Simulation summary

PBEsol run on zinc-blende GaP (F-43m), migration of the He interstitial, path: the lowest for long-range travel, charge 0 (remark: not checked against measurements) finished: migration energy ΔE_m = 0.70 eV, pressure derivative of the migration barrier, dE_m/dP = 2.4 Å³, dE_m/dε for in-plane biaxial strain, (001) plane (ε > 0 in tension) = -14 meV/%, lowest (signed) strain coefficient of the migration energy among orientations, under uniaxial tension along [110] = -25 meV/%, largest (most positive) strain coefficient of the migration energy among orientations, under uniaxial tension along [110] = 11 meV/%